## Hf2 Si8 Ti3 Zr3 (Pmm2), external pressure of 6 GPa
PBEsol results
density of states N(E) averaged over approximately E_F ± 0.4 eV: 0.513 states/eV per atom

## WPO5 (Pnma)
MS2 results
remark: doubtful
density of states N(E) averaged over approximately E_F ± 0.4 eV: 0.370 states/eV per atom